Calculations on EuAu2 in Imma with DFT (PBE) yield a formation energy of -0.78 eV per atom.